Computed values

SrRh2As2 (I4/mmm) (r2SCAN structure) was studied in LAK + Boltzmann transport with a constant relaxation time (remark: the same calculation in r2SCAN missed its lab check on Hall coefficients for a constant mean free path; the mean Hall coefficient's sign depends on the scattering that is assumed), where its ordinary low-field Hall coefficient RH for B ∥ a at 295 K (negative for electrons) equals 0.769 ×10⁻¹⁰ m³/C, its 295 K low-field ordinary Hall coefficient (B along c, electrons negative, holes positive) equals 0.427 ×10⁻¹⁰ m³/C and its direction-averaged ordinary low-field Hall coefficient RH at 295 K (negative for electrons) equals 0.655 ×10⁻¹⁰ m³/C.
Ca3Hg2 (P4/mbm) (r2SCAN structure) was studied in PBEsol + Boltzmann transport with a constant relaxation time (remark: the same calculation in r2SCAN missed its lab check on Hall coefficients for a constant mean free path), where its ordinary low-field Hall coefficient RH for B ∥ a at 295 K (negative for electrons) equals -0.375 ×10⁻¹⁰ m³/C, its 295 K low-field ordinary Hall coefficient (B along c, electrons negative, holes positive) equals 5.43 ×10⁻¹⁰ m³/C and its direction-averaged ordinary low-field Hall coefficient RH at 295 K (negative for electrons) equals 1.56 ×10⁻¹⁰ m³/C.
Ti₂Rh₆B (Fm3̄m, No. 225) (at the r2SCAN equilibrium geometry) was studied in r2SCAN + spin-orbit coupling + Boltzmann transport with a constant mean free path (remark: the same calculation in r2SCAN missed its lab check), where its ordinary low-field Hall coefficient RH at 295 K (negative for electrons) equals 0.136 ×10⁻¹⁰ m³/C.
Ca3Ga5 (Cmcm) (r2SCAN structure, axes a < b < c) was studied in r2SCAN + Boltzmann transport with a constant relaxation time (remark: this method missed its lab check on Hall coefficients for a constant mean free path; so anisotropic that a polycrystal's value can lie far from the mean), where its ordinary low-field Hall coefficient RH for B ∥ a at 295 K (negative for electrons) equals -3.60 ×10⁻¹⁰ m³/C, its low-field ordinary Hall constant at 295 K for a field applied along the b direction (positive if hole-like) equals 7.18 ×10⁻¹⁰ m³/C, its 295 K low-field ordinary Hall coefficient (B along c, electrons negative, holes positive) equals 10.3 ×10⁻¹⁰ m³/C and its direction-averaged ordinary low-field Hall coefficient RH at 295 K (negative for electrons) equals 4.63 ×10⁻¹⁰ m³/C.
PtBi2 (Pbca) (r2SCAN structure, axes a < b < c) was studied in PBEsol + Boltzmann transport with a constant relaxation time (remark: the same calculation in r2SCAN missed its lab check on Hall coefficients for a constant mean free path; without dispersion, so weakly bound layers or chains may lie too far apart), where its ordinary low-field Hall coefficient RH for B ∥ a at 295 K (negative for electrons) equals -4.72 ×10⁻¹⁰ m³/C, its low-field ordinary Hall constant at 295 K for a field applied along the b direction (positive if hole-like) equals -14.0 ×10⁻¹⁰ m³/C, its 295 K low-field ordinary Hall coefficient (B along c, electrons negative, holes positive) equals -6.78 ×10⁻¹⁰ m³/C and its direction-averaged ordinary low-field Hall coefficient RH at 295 K (negative for electrons) equals -8.52 ×10⁻¹⁰ m³/C.
Within HSE06 + Boltzmann transport with a constant relaxation time, LaPt₂B₂C (I4/mmm, No. 139) (at the r2SCAN equilibrium geometry) (remark: the same calculation in r2SCAN missed its lab check on Hall coefficients for a constant mean free path) is found to have an ordinary low-field Hall coefficient RH for B ∥ a at 295 K (negative for electrons) of -1.05 ×10⁻¹⁰ m³/C, a 295 K low-field ordinary Hall coefficient (B along c, electrons negative, holes positive) of -2.22 ×10⁻¹⁰ m³/C and a direction-averaged ordinary low-field Hall coefficient RH at 295 K (negative for electrons) of -1.44 ×10⁻¹⁰ m³/C.
ZrNiSb (Pnma, No. 62) (r²SCAN geometry, b < a < c setting) was studied in r2SCAN + Boltzmann transport with a constant mean free path (remark: this method missed its lab check), where its ordinary low-field Hall coefficient RH for B ∥ a at 295 K (negative for electrons) equals 5.45 ×10⁻¹⁰ m³/C, its low-field ordinary Hall constant at 295 K for a field applied along the b direction (positive if hole-like) equals 3.49 ×10⁻¹⁰ m³/C, its 295 K low-field ordinary Hall coefficient (B along c, electrons negative, holes positive) equals 1.94 ×10⁻¹⁰ m³/C and its direction-averaged ordinary low-field Hall coefficient RH at 295 K (negative for electrons) equals 3.63 ×10⁻¹⁰ m³/C.
Within r2SCAN + Boltzmann transport with a constant mean free path, Pd₁₃Ga₅ (C2/m, No. 12) (crystal structure from r²SCAN, cell edges b, c, a in order of increasing length) (remark: this method missed its lab check) is found to have a direction-averaged ordinary low-field Hall coefficient RH at 295 K (negative for electrons) of -2.20 ×10⁻¹⁰ m³/C.